First-principles data

CH3CH(CH3)CH2C(CH3)CH3 adsorbed on Ru(0001) by rev-vdW-DF2 (remark: this method missed its lab check) → formation energy (against CH4(g) and H2(g)) 3.67 eV
an extra In atom in amorphous sp²-bonded BN, mean over cells' lowest sites by PBEsol on r²SCAN geometries (remark: not checked against measurements; the glass is a bond-switching model; charge or spin leaves the guest in some cells; an electronic state is unsure; inside a band) → transition level above valence band (+3/+2) -1.13 eV
bare C54-TiSi2(001), surface Ti atom (bonded to 8 Si, and to F of the adsorbate; 0.1 Å above the adsorbate-free surface's top heavy atom; one of 4 alike) beside reacted MoF6 (split into F4Mo (on Si and Ti) and 2 × F (on Ti)), coverage 0.64 per nm² by r²SCAN+rVV10 (remark: the thin slab distorts; the surface is metastable, as it has a lower form; other products may be lower) → shortest bond length Ti-Si 2.60 Å, longest bond length Ti-Si 2.87 Å, bond length Ti-F (to the adsorbate) 1.98 Å
native copper oxide modeled as Cu<sub>2</sub>O(100) with 5.6 bridging OH nm⁻², reaction BuPO3H2 → O2P(OH)Bu* + H* (by O-H scission; BuPO3H2 = butylphosphonic acid), 1.43 nm² cell, gas at 10 Pa by transition-state theory on r²SCAN+rVV10 (remark: this method missed its lab check on sticking probabilities; a lower path may exist; the product can fall back, so it assumes a further step that takes 1 s; with estimated vibrations) → log10 of the net rate per site in s⁻¹, ignoring competing reactions (150 °C) 1.3, log10 of the net rate per site in s⁻¹, ignoring competing reactions (250 °C) 0.0, log10 of the net rate per site in s⁻¹, ignoring competing reactions (350 °C) -2.7, log10 of the net rate per site in s⁻¹, ignoring competing reactions (450 °C) -4.6
gaseous Ga(O)Me⁺, doublet, cation of: methyloxogallium by ωB97X-D3(BJ) → zero-point energy 1.009 eV, lowest harmonic wavenumber 148 cm-1, highest harmonic wavenumber 3154 cm-1
tantalum disilicide (P6<sub>2</sub>22, hexagonal), Na<sub>Si</sub> by RPBE on r²SCAN geometries (remark: not checked against measurements) → solution energy (against bulk Na and bulk Si) 3.12 eV
P-doped Ge (Fd-3m, 3.4×10²⁰ cm⁻³, 0.781 at.% substitutional P), periodic array of neutral dopants, at the undoped r2SCAN lattice, no spin-orbit coupling, conduction band edge taken at L by TASK on r²SCAN geometries (remark: the same calculation in HSE06 missed its lab check) → rise of the absorption edge (undoped host with as many electrons in rigid bands) 0.375 eV, optical effective mass (undoped host with as many electrons in rigid bands) 0.150 m_e, unscreened plasma energy (undoped host with as many electrons in rigid bands) 1.77 eV
clean Si(001)-2×1, strained by −1.5% in its plane, reaction Al (second layer) + Si (top layer) → Al (top layer) + Si (second layer) (direct exchange between the top two layers; the two bonded atoms swap places directly, with no adatom or vacancy to help), 2.29 nm² cell by rev-vdW-DF2//r²SCAN+rVV10 (remark: not checked against measurements; the reference surface relaxed to a lower form) → reaction energy -0.39 eV, reaction energy (to the product, at the best site found) -0.50 eV
free-standing 2H-WS<sub>2</sub> monolayer with Ga at the W site by HSE06 hybrid DFT (remark: such sites, shapes and spins missed their lab check) → distance from the Ga atom to its nearest neighbour, S (charge +1) 2.42 Å, Bader charge of the Ga atom (charge +1) 1.35 e, distance from the Ga atom to its nearest neighbour, S (charge 0) 2.44 Å, Bader charge of the Ga atom (charge 0) 1.37 e, distance from the Ga atom to its nearest neighbour, S (charge -1) 2.41 Å, Bader charge of the Ga atom (charge -1) 1.39 e
wurtzite AlN with B on 8.33% of the cation sites, (0001) film at +3% biaxial strain, one quasi-random Al44B4N48 cell, uniform polarization reversal through the layered hexagonal structure by r2SCAN meta-GGA (remark: not checked against measurements) → switching barrier 238.6 meV per formula unit, energy of the reversed state relative to the start, with the dopants left in place 0.0 meV per formula unit
initially bare amorphous HfO<sub>2</sub> surface after substitution of 2 F for each of 5.0 O atoms per nm², reaction O(surface) + F2(g) → 2 F(surface) + 1/2 O2(g), 1.20 nm² cell by r²SCAN+rVV10 (remark: not checked against measurements; a rebuilt layer, which a real surface needn't reach; one patch of a glass that a learned potential made) → mean reaction energy (from zero up to this coverage) -5.31 eV
the aqueous cleavage of the Si-O bond of SiF2-O in the ring SiF2O(SiH2O) (a cluster model of strained SiO2) by HF, 3 further explicit waters, etchant at 1 mol/L, associative path by DLPNO-CCSD(T)/CBS//B3LYP-D4 plus ωB97M-V/SMD solvation (remark: this method missed its lab check; rough, as its top isn't a saddle) → Gibbs energy barrier at 25 °C (largest rise from the reactants or any minimum reached first) 36.7 kJ/mol, log10 of the Eyring rate per bond in s⁻¹ (25 °C, 1 mol/L of etchant) 6.4
gaseous WHF3, name: trifluorohydridotungsten by PBE0-D3(BJ)//ωB97X-D3(BJ) (remark: the singlet is spin-contaminated, so the true gap is probably about twice this) → electronic energy of the singlet relative to the triplet 0.39 eV
layer of F adatoms on Si-terminated IrSi (011) (axes b < a < c), 1.57 nm² cell by optB88-vdW//rev-vdW-DF2 (remark: not checked against measurements; the surface itself rearranges; may be far too high, as forms that rebuild the surface were set aside) → mean formation energy per adsorbate (7.6 per nm², against F2(g)) -3.92 eV
amorphous phase of In-Ga-Zn-O with 2:1:3 cation stoichiometry, Zn atom (bonded to 4 O; 3.19 Å from the defect) at interstitial H (charge +1; as a hydroxyl; nearest metals Zn at 2.3 Å, In at 2.3 Å, Zn at 2.4 Å, Ga at 2.7 Å and Zn at 3.0 Å) by r2SCAN meta-GGA (remark: not checked against measurements; a learned potential made the glass; without the cell's charged background, about 0.2 eV higher per unit of positive charge; with the core hole its sign may differ) → initial-state Zn 1s binding-energy shift (relative to its element's mean in the defect-free film) 0.14 eV, initial-state Zn 1s binding-energy shift (relative to the same atom without the defect) 0.24 eV
B-niobium pentoxide by rev-vdW-DF2 (remark: has imaginary modes; on a k-mesh that can miss the band edges) → computed band gap 2.62 eV [measured: Nb2O5 (phase not stated): band gap 3.4 eV (approximate)]
gas-phase dissociative ionization e⁻ + SbH2(SMe) → SbH2 + SMe⁺ + 2 e⁻ by PBE0-D3(BJ)//ωB97X-D3(BJ) (remark: not checked against measurements) → thermochemical threshold energy at 0 K 11.47 eV
orthorhombic antipolar HfO<sub>2</sub> (space group No. 61, Pbca) containing yttrium on 6.25% of its cation sites and charge-balancing oxygen vacancies on 1.56% of its O sites, stress-free, one quasi-random Hf30Y2O63 cell by r2SCAN meta-GGA (remark: not checked against measurements) → computed band gap (counting any defect levels) 4.45 eV
rearranged form of amorphous SiO2 with F, after adsorbing 5.5 HF per nm², reaction HF(g) → HF(surface, split or whole), 1.45 nm² cell by rev-vdW-DF2//r²SCAN+rVV10 (remark: not checked against measurements; a rebuilt layer, which a real surface needn't reach; one patch of a glass that a learned potential made) → mean reaction energy (from zero up to this coverage) -0.70 eV, mean reaction energy (from 4.1 per nm² up to this coverage) -0.78 eV
MFM capacitor at 0 V (ferroelectric: Pca21 Hf<sub>0.5</sub>Zr<sub>0.5</sub>O<sub>2</sub> (001), both electrodes: Co-terminated CoSi<sub>2</sub> (001)), 8 cation planes thick, ordered alloy, fluorite-type CoSi2 strained to fit the film, abrupt single-domain model, polarization counted from cubic fluorite, at the interface that the polarization points toward by r²SCAN+rVV10 (remark: not checked against measurements; the electrode is strained by up to 5.1%; the film reconstructed here) → distance from the film's outermost cations to the electrode's first plane 1.76 Å, buckling of the electrode's first plane 0.00 Å, Bader charge of the nearer half of the electrode -2.13 e/nm², mean Bader charge of the film's outermost O -1.27 e, greatest height of the film's O beyond its outermost cations 0.01 Å
adsorbate-free Si(100) with p(2×2) dimer buckling, (tert-butyl)phosphine adsorbed, 1.18 nm² cell, gas at 10 Pa by transition-state theory on HSE06-D3(BJ)//r²SCAN+rVV10 (remark: not checked against measurements) → log10 of the equilibrium fractional coverage by the intact molecule, ignoring reactions (250 °C) 0.0
gas-phase EI fragmentation pathway C<sub>6</sub>F<sub>14</sub> + e⁻ → CF<sub>3</sub>CF<sub>2</sub>CF<sub>2</sub>CF<sub>2</sub>CF<sub>2</sub>CF<sub>2</sub> + F⁺ + 2e⁻, parent molecule: perfluorohexane by B2GP-PLYP-D3(BJ)//ωB97X-D3(BJ) (remark: this method's mean absolute error is over its lab check's limit) → thermochemical threshold energy at 0 K 22.54 eV
rutile germanium dioxide, Sn<sub>Ge</sub> by HSE06 hybrid DFT → distance from the Sn atom to its nearest neighbour, O (charge 0) 2.01 Å, displacement of the Sn atom from the lattice site (charge 0) 0.00 Å
IrAl (Pm-3m, cubic), freestanding 0.81-nm-diameter nanowire oriented along the [111] direction, 20 atoms per repeat, as Al10Ir10, 300 K, current along the wire by PBEsol + non-self-consistent spin-orbit coupling on rescaled r²SCAN geometries (remark: not checked against measurements) → ballistic conductance (Fermi level shifted by -0.2 eV) 3.14 G₀, ballistic conductance (Fermi level shifted by -0.1 eV) 2.79 G₀, ballistic conductance (Fermi level shifted by +0.1 eV) 2.87 G₀, ballistic conductance (Fermi level shifted by +0.2 eV) 1.75 G₀
amorphous InGaZnO4 of low density (5.53 g/cm³), Ga atom (bonded to 4 O; to 5 O without the defect; 3.02 Å from the defect) at interstitial H (charge -1; as a hydroxyl; nearest metals In at 2.5 Å, In at 2.7 Å, Ga at 2.9 Å, In at 3.0 Å and Ga at 3.0 Å) by LAK on r²SCAN geometries (remark: such values missed their lab check; a learned potential made the glass; it may ionize in a larger cell; metals trap two of the electrons, and in HSE06 such forms are almost never as stable as charge +1) → quadrupole coupling C_Q of ⁷¹Ga 17.0 MHz
gas-phase reaction ZnHBr → Zn + HBr by PBE0-D3(BJ) → magnitude of the transition state's imaginary frequency 924 cm-1, Zn-H distance in the transition state (breaking bond) 1.594 Å, Zn-Br distance in the transition state (breaking bond) 2.554 Å, Br-H distance in the transition state (forming bond) 2.087 Å
CaPd<sub>2</sub>P<sub>2</sub> (I4/mmm, tetragonal) by PBEsol + Boltzmann transport (remark: the same calculation in r2SCAN missed its lab check) → phonon-limited resistivity at 295 K (along a) 26.7 μΩ cm, phonon-limited resistivity at 295 K (along c) 10.4 μΩ cm, phonon-limited resistivity at 295 K (averaged over directions) 17.5 μΩ cm
decomposition of adsorbed Ir(C<sub>2</sub>H<sub>4</sub>)F<sub>5</sub> to adsorbed IrF<sub>5</sub> and adsorbed C<sub>2</sub>H<sub>4</sub> on the Ir(111) surface by rev-vdW-DF2 (remark: this method puts whole depositions too far uphill) → reaction energy (each species adsorbed separately) -0.27 eV
amorphous MoO<sub>3</sub> slab with a surface OH density of 4.1 per nm², modeling the native oxide on molybdenum, reaction O-[C3H9Si]* + HfCl4 → O-HfCl3* + [C3H9Si]Cl at a full inhibitor layer of (dimethylamino)trimethylsilane (bound by SiMe3(NMe2) + H* → SiC3H9* + C2H7N; 2.7 per nm²), 1.46 nm² cell by rev-vdW-DF2//r²SCAN+rVV10 (remark: not checked against measurements; one patch of a glass that a learned potential made) → reaction energy (from the separated reactants to the adsorbed products) 0.71 eV, reaction energy (from the separated reactants to the separated products) 0.19 eV
Janus MoSSe monolayer (S-Mo-Se, Se facing up) on a single MoSe<sub>2</sub> layer in AbA CbC registry, sites lettered from the bottom, anions in capitals, strained to a common lattice by DFT-LDA (remark: not checked against measurements) → computed band gap 0.89 eV
gaseous ZrCp2Me, name: bis(cyclopentadienyl)(methyl)zirconium by binary-encounter-Bethe (BEB) theory on Hartree-Fock orbitals with an ωB97M-V threshold (remark: not checked against measurements; Hartree-Fock's electronic state may differ from DFT's) → electron-impact ionization rate coefficient (Maxwellian electrons, kT = 2 eV) 2.2e-15 m³/s, electron-impact ionization rate coefficient (Maxwellian electrons, kT = 3 eV) 1.1e-14 m³/s, electron-impact ionization rate coefficient (Maxwellian electrons, kT = 5 eV) 5.4e-14 m³/s, electron-impact ionization rate coefficient (Maxwellian electrons, kT = 10 eV) 2.3e-13 m³/s
the gas-phase dissociative ionization e⁻ + ZrF(NMe2)2 → ZrF(NMe2)⁺ + NMe2 + 2 e⁻ by ωB97M-V//ωB97X-D3(BJ) (remark: not checked against measurements) → thermochemical threshold energy at 0 K 10.07 eV